First-principles data

Q: What does RPBE on rescaled PBEsol geometries give for the open step along [11-2] on the (111) surface of Rh (Fm-3m) (unreconstructed, monatomic step, from vicinal (354), terrace width 10.7 Å) (remark: such dipoles came out smaller than the few measured ones)?
A: The step dipole moment per repeat unit (positive when it reduces the work function) is 0.348 D.

Q: What does a collision-limit estimate on ωB97M(2)//PBE0-D3(BJ) give for the gas-phase reaction BCl(NMe2)2 → BCl(NMe2) + NMe2 (remark: not checked against measurements)?
A: The log10(k∞,max/s⁻¹) at 200 °C is -31.6, the log10(k∞,max/s⁻¹) at 300 °C is -22.6 and the log10(k∞,max/s⁻¹) at 400 °C is -16.2.

Q: What does r2SCAN-D4//ωB97X-D3(BJ) give for gaseous TeEt2 (name: diethyltellurium) (remark: not checked against measurements)?
A: The vertical ionization energy is 7.52 eV and the adiabatic ionization energy (AIE) is 7.49 eV.

Q: What does ωB97M(2)//PBE0-D3(BJ) give for the gas-phase reaction ZrHCl3 → ZrCl3 + H (remark: not checked against measurements)?
A: The bond-breaking enthalpy at 298 K is 284.9 kJ/mol.